Calculated properties

At the r2SCAN on HSE06 geometries level, a complex of Mg replacing Ga and N replacing O in beta-gallium oxide (C2/m, No. 12) (charge +3, spin 1/2, on the O site with 3 Ga at a mean 1.91 Å and the Ga site with 6 O at a mean 2.00 Å, about C1 symmetry, nucleus: O with 1 N at 1.34 Å and 2 Ga at 2.03 to 2.25 Å, 1.34 Å from the atom with the most spin) (remark: in a test radical the isotropic part was over 25% off the all-electron value) shows an isotropic hyperfine parameter a for ¹⁷O of -24.2 MHz and an anisotropic ¹⁷O hyperfine coupling constant b (A∥ = a + 2b) of -26.2 MHz.